formula & symmetry & system & functional & remark & result \\
\hline
a-GaZnO (Ga:Zn = 5:1) & - & O atom (bonded to 3 Ga at 1.84 to 2.15 Å), defect-free quenched configuration #1 & r2SCAN & such values missed their lab check; a learned potential made the glass & ¹⁷O quadrupole coupling C_Q (eQV_zz/h) 5.89 MHz; η$_{Q}$ 0.76 \\
one adsorbed Cu atom at an A-type step (square microfacet) of Cu(111) with an alternating Cu–Ni step edge & - & - & r²SCAN+rVV10 & this method missed its lab check on barriers; the added element's arrangement is assumed & upper-terrace surface diffusion activation energy, hop mechanism 0.073 eV; activation energy for adatom hopping along the foot of the step 0.418 eV; E$_{a}$ for step descent by hopping (initial state at the upper step edge) 0.557 eV; ES barrier for descent by hopping, E$_{saddle}$(step) − E$_{saddle}$(terrace) 0.386 eV; activation energy for step descent via the exchange mechanism, starting at the upper edge 0.470 eV; ΔE$_{ES}$ for the exchange mechanism, E$_{TS}$(descent) − E$_{TS}$(terrace) 0.299 eV \\
BaGe & Cmcm & r2SCAN-relaxed structure, c < a < b & r²SCAN + Boltzmann transport with a constant mean free path & this method missed its lab check; the mean Hall coefficient's sign depends on the scattering that is assumed; so anisotropic that a polycrystal's value can lie far from the mean & ordinary R$_{H}$ at 295 K (H ∥ a, low-field limit, negative if electron-like) -51.9 ×10⁻¹⁰ m³/C; low-field ordinary Hall constant at 295 K for a field applied along the b direction (positive if hole-like) 13.6 ×10⁻¹⁰ m³/C; ordinary weak-field Hall coefficient at 295 K with the field along the c axis (negative for electron-like carriers) -54.2 ×10⁻¹⁰ m³/C; direction-averaged ordinary low-field Hall coefficient R$_{H}$ at 295 K (negative for electrons) -30.8 ×10⁻¹⁰ m³/C \\
NEt3 adsorbed on TiN(111), with a full layer of NH in the places of the next N & - & molecular adsorption, coverage 1.08 nm⁻² & r²SCAN+rVV10 & an idealized termination & E$_{def}$(surface) 0.02 eV; adsorbate contribution to the deformation energy 0.03 eV; adsorbate-surface interaction energy relative to the deformed fragments -0.63 eV; nonlocal dispersion contribution to the adsorption energy -0.45 eV \\
initially bare bixbyite In2O3(111), after adsorbing 5.1 HCl per nm² & - & 1.78 nm² cell & rev-vdW-DF2//r²SCAN+rVV10 & a rebuilt layer, which a real surface needn't reach & change in the vacuum level from the unmodified surface, with potentials aligned deep in the slab 0.47 eV \\
4H-SiC & P63mc & Mg on Si's site next to a vacancy of C, 4H polytype, charge -1, spin 1/2, on the hexagonal site of C and the quasi-cubic site of Si, about Cs symmetry, nucleus: C with 4 Si at 1.87 to 1.90 Å, 4.88 Å from the atom with the most spin, mean of 2 alike & PBEsol on HSE06 geometries & - & isotropic ¹³C hyperfine coupling constant 18.3 MHz; dipolar part of the ¹³C hyperfine interaction, (A∥ − A$_{iso}$)/2 2.54 MHz; spin density integrated over the atom's Voronoi cell 0.029 electrons \\
gas-phase dissociative electron attachment e⁻ + SiF3(hfac) → SiF2(hfac)⁻ + F & - & hfac: hexafluoroacetylacetonato & PBE0-D3(BJ)//ωB97X-D3(BJ) & not checked against measurements & 0 K thermochemical threshold energy 2.10 eV \\
wurtzite ZnO with Mg on 50% of the cation sites, with the dopants confined to every second basal plane & - & stress-free, Zn24Mg24O48 cell, uniform polarization reversal through the layered hexagonal structure & HSE06 on r²SCAN+rVV10 geometries & not checked against measurements & ferroelectric switching barrier 48.2 meV per formula unit \\
reaction Pt(CH3)3(Cp)* → Pt(CH3)2(Cp)* + CH3* on Si-terminated PtSi(011) (axes b < a < c) & - & - & harmonic transition-state theory on optB88-vdW//rev-vdW-DF2 & the same calculation in rev-vdW-DF2 missed its lab check on barriers & 200 °C forward rate constant, log10(k/s⁻¹) 8.8; 300 °C forward rate constant, log10(k/s⁻¹) 9.4; 400 °C forward rate constant, log10(k/s⁻¹) 9.8; log10 of the reverse rate constant in s⁻¹ at 300 °C, per site at unit coverages -15.0; base-10 logarithm of the reactive sticking coefficient at 300 °C -1.0 \\
gaseous Nb(NtBu)F2 & - & name: (tert-butylimido)difluoroniobium & ωB97M-V//ωB97X-D3(BJ) & not checked against measurements & VIE 8.04 eV; ionization energy (adiabatic) 7.67 eV; EA (vertical) 1.17 eV; adiabatic electron affinity 1.29 eV; VDE of the anion 1.33 eV \\
wurtzite AlN with Lu on 41.7% of the cation sites & - & stress-free, one quasi-random Al28Lu20N48 cell, uniform polarization reversal through the layered hexagonal structure & r2SCAN & the same calculation in r2SCAN+rVV10 missed its lab check; real films switch at far lower fields & intrinsic E$_{c}$ from the steepest slope of the path (forward) 15.1 MV/cm; intrinsic E$_{c}$ from the steepest slope of the path (backward) 17.1 MV/cm \\
ruthenium cluster (2 atoms) on SiO$_{2}$ (α-cristobalite, (101) surface, 4.9 NH$_{2}$ per nm²) & - & lowest total energy among the structures sampled, no cluster-surface reaction & rev-vdW-DF2 & the same calculation in r2SCAN+rVV10 missed its lab check; the surface is metastable, as it has a lower form & E$_{form}$ per atom (vs. bulk metal) 4.18 eV; energy released per atom on forming the adsorbed cluster from free gas-phase atoms (positive if exothermic) 2.98 eV \\
perovskite SrHfO$_{3}$:Ca (4 Ca_Sr per 8 f.u.) & - & disorder modeled by one quasirandom supercell at zero stress & HSE06 on r²SCAN+rVV10 geometries & not checked against measurements; the perovskite cell's tilts and polarity may come from its cation order & energy of formation from the perovskites, 0.5 SrHfO$_{3}$ + 0.5 CaHfO$_{3}$ 55.2 meV per formula unit \\
gas-phase reaction Nb(NtBu)(NMe2)3 → Nb(NtBu)(NMe2)2 + NMe2 & - & - & a collision-limit estimate on ωB97M-V//PBE0-D3(BJ) & not checked against measurements & log10 of the upper limit to the high-pressure-limit rate constant (s⁻¹) at 200 °C -17.4; log10 of the upper limit to the high-pressure-limit rate constant (s⁻¹) at 300 °C -10.8; log10 of the upper limit to the high-pressure-limit rate constant (s⁻¹) at 400 °C -6.1 \\
an isolated pair of neutral Co and Os atoms & - & lowest electronic state found, spin-unrestricted & scalar-relativistic PBE0 & unlike r2SCAN's & number of spin-up minus spin-down electrons with the atoms 1 Å apart 1; number of spin-up minus spin-down electrons with the atoms 1.5 Å apart 1 \\
gaseous AlH2(OtBu)⁺ & - & doublet, cation of: (tert-butoxo)dihydridoaluminium & ωB97X-D3(BJ) & - & zero-point vibrational energy (ZPVE) 3.736 eV \\
reaction AlH2(EtCp)* → AlH2* + (EtCp)* on Al/Ni-terminated NiAl(110) & - & - & rev-vdW-DF2 & this method missed its lab check; the saddle has no imaginary mode on a rigid slab; the barrier may be far too high, as the path may not begin at the reactant's lowest pose; DFT didn't follow the whole path; the saddle is mainly another motion than the bond's breaking & forward barrier E$_{a}$,fwd, referenced to the adsorbed reactant 0.66 eV; transition-state energy relative to the gas-phase reactant -1.60 eV \\
beta-Si3N4 & P63/m & interstitial C, charge +1, spin 1/2, about C1 symmetry, nucleus: Si with 4 N at 1.70 to 1.73 Å, 2.54 Å from the atom with the most spin & PBEsol on HSE06 geometries & the isotropic part lacks core polarization & A$_{iso}$(²⁹Si) -82.2 MHz; ²⁹Si anisotropic hyperfine parameter b (with A∥ = a + 2b) -5.31 MHz \\
gaseous MoF(NH2) & - & name: amidofluoromolybdenum & ωB97X-D3(BJ) & - & zero-point vibrational energy (ZPVE) 0.726 eV; smallest harmonic wavenumber 123 cm⁻¹; maximum harmonic vibrational wavenumber 3623 cm⁻¹ \\
gas-phase reaction AsH2(iBu) → AsH + isobutane & - & - & transition-state theory on r²SCAN-D4//PBE0-D3(BJ) & not checked against measurements; the products need a change of spin & common logarithm of the unimolecular rate coefficient in the high-pressure limit (s⁻¹), 200 °C -8.5; common logarithm of the unimolecular rate coefficient in the high-pressure limit (s⁻¹), 300 °C -4.7; common logarithm of the unimolecular rate coefficient in the high-pressure limit (s⁻¹), 400 °C -2.1 \\
the gas-phase dissociation BMe2(CH2tBu)⁺ → BMe(CH2tBu) + CH3⁺ & - & - & ωB97M-V//ωB97X-D3(BJ) & not checked against measurements & ΔE of dissociation at 0 K 5.04 eV \\
non-crystalline In–Ga–Zn oxide with [In]:[Ga]:[Zn] = 1:3:2 & - & H atom (neighbours Zn at 1.65 Å (which has 3 O), Zn at 1.82 Å (4 O), In at 2.43 Å (5 O); nearest O at 2.50 and 2.65 Å) at an O vacancy holding one H (charge 0; as H on metal; the missing O was bonded to 1 In, 1 Ga and 1 Zn; nearest metals Zn at 1.8 Å, Ga at 1.8 Å, In at 2.5 Å, Ga at 3.1 Å and Zn at 3.2 Å) & r2SCAN & a learned potential made the glass; this form is never the stable one in HSE06 & N$_{s}$↑ − N$_{s}$↓ in the atom's PAW sphere 0.029 electrons \\
the product complex of the gas-phase ligand exchange WCl5 + AlH3 → WHCl4 + AlH2Cl & - & doublet & ωB97X-D3(BJ) (ωB97X-V for some structures) & - & ΔS with respect to the free reactants at 298 K and 1 bar -135.3 J/(mol K) \\
rutile GeO$_{2}$ & - & F$_{\mathrm{O}}$ defect, charge +1, atom: O with 3 Ge at 1.86 to 1.95 Å and 1 F at 2.40 Å, 2.4 Å from the defect & r²SCAN ΔSCF & such values missed their lab check & O 1s core-level shift relative to the perfect crystal 0.70 eV; O 1s initial-state CLS vs. defect-free bulk 0.70 eV; core-hole screening component of the oxygen 1s XPS chemical shift vs. the defect-free crystal 0.00 eV \\